First-principles data

| Formula | Symmetry | Functional | Remark | Result |
|---|---|---|---|---|
| InGa5P3As3 | P3m1 | PBEsol | - | Hill-averaged shear modulus GH 41.94 GPa; Young's modulus (Voigt–Reuss–Hill average) 105.4 GPa; elastic tensor component C11 132.1 GPa; elastic tensor component C12 47.10 GPa; elastic tensor component C13 32.67 GPa |
| ordered AlP0.75As0.25 | R3m | GFN1-xTB (tight binding) | - | Hill-averaged shear modulus GH 35.52 GPa; Young's modulus (Voigt–Reuss–Hill average) 90.95 GPa; elastic tensor component C11 124.5 GPa; elastic tensor component C12 45.53 GPa; elastic tensor component C13 37.10 GPa; elastic tensor component C33 132.6 GPa |
| Hg5SSe4 | I-4 | PBEsol | - | Hill-averaged shear modulus GH 14.64 GPa; Young's modulus (Voigt–Reuss–Hill average) 40.21 GPa; elastic tensor component C11 68.70 GPa; elastic tensor component C12 42.60 GPa; elastic tensor component C13 48.00 GPa; elastic tensor component C33 63.45 GPa |
| LiCuIn2Te2Se2 | Fmm2 | PBEsol | - | Hill-averaged shear modulus GH 16.49 GPa; Young's modulus (Voigt–Reuss–Hill average) 43.63 GPa; ω_max(Γ) of the simulation cell 356.4 cm^-1; excess enthalpy over a mechanical mixture of I-42m LiCuIn2Te4 and I-42m LiCuIn2Se4 13.64 meV/atom; VRH Poisson's ratio 0.323; longitudinal acoustic velocity (polycrystalline average) 3.431 km s⁻¹ |
| Cd2SnSiSb4 | I-4 | SevenNet-l3i5 (machine-learned potential) | - | Hill-averaged shear modulus GH 10.74 GPa; Young's modulus (Voigt–Reuss–Hill average) 29.45 GPa; elastic tensor component C11 49.51 GPa; elastic tensor component C12 34.26 GPa; elastic tensor component C13 32.07 GPa; elastic tensor component C33 46.70 GPa |
| Zn3InAlSe5S | R3 | PET-OMat-S (machine-learned potential) | - | Hill-averaged shear modulus GH 22.23 GPa; Young's modulus (Voigt–Reuss–Hill average) 56.14 GPa; elastic tensor component C11 66.59 GPa; elastic tensor component C12 27.07 GPa; elastic tensor component C13 19.41 GPa; elastic tensor component C33 91.96 GPa |
| LiGaSe2 | I-42d | SevenNet-0 (machine-learned potential) | - | Hill-averaged shear modulus GH 14.71 GPa; Young's modulus (Voigt–Reuss–Hill average) 38.23 GPa; elastic tensor component C11 44.90 GPa; elastic tensor component C12 21.79 GPa; elastic tensor component C13 27.20 GPa; elastic tensor component C33 44.73 GPa |
| Cs3RbN6Cl2 | P4 | PBEsol | - | Hill-averaged shear modulus GH 7.72 GPa; Young's modulus (Voigt–Reuss–Hill average) 20.19 GPa; elastic tensor component C11 28.86 GPa; elastic tensor component C12 14.38 GPa; elastic tensor component C13 9.31 GPa |
| ordered Hg0.25Mg0.75S | R3m | PET-MAD-S 1.6+D3(BJ) (machine-learned potential) | - | Hill-averaged shear modulus GH 17.83 GPa; Young's modulus (Voigt–Reuss–Hill average) 48.62 GPa; elastic tensor component C11 88.53 GPa; elastic tensor component C12 47.61 GPa; elastic tensor component C13 40.91 GPa; elastic tensor component C33 96.24 GPa |
| Ti3NbCN3 | P4mm | PET-MAD-S 1.6 (machine-learned potential) | - | Hill-averaged shear modulus GH 148.3 GPa; Young's modulus (Voigt–Reuss–Hill average) 376.6 GPa; elastic tensor component C11 453.3 GPa; elastic tensor component C12 242.1 GPa; elastic tensor component C13 125.3 GPa; elastic tensor component C33 557.3 GPa |
| ordered Ta0.2Nb0.8 | R-3m | MACE-MPA-0 (machine-learned potential) | doubtful: it relaxed to a cell whose proportions differ from the given one's by over 8% | Hill-averaged shear modulus GH 28.56 GPa; Young's modulus (Voigt–Reuss–Hill average) 81.20 GPa; elastic tensor component C11 206.6 GPa; elastic tensor component C12 156.5 GPa; elastic tensor component C13 155.7 GPa; elastic tensor component C33 201.4 GPa |
| ZrAu3 | I4/mmm | MACE-MPA-0 (machine-learned potential) | - | Hill-averaged shear modulus GH 20.62 GPa; Young's modulus (Voigt–Reuss–Hill average) 57.78 GPa; elastic tensor component C11 165.1 GPa; elastic tensor component C12 86.78 GPa; elastic tensor component C13 143.1 GPa; elastic tensor component C33 164.6 GPa |